Formula, Symmetry, System, Functional, Remark, Hole effective mass mh* harmonically averaged over directions [m0]
BaSr₃F₈, No. 166, +0.5% biaxial strain in the (0001) plane, PBEsol, doubtful, 2.916